{"formula": "CdZnMo3O8", "sg": "P63mc", "xc": "r²SCAN+U", "volume [Å³ per atom]": 12}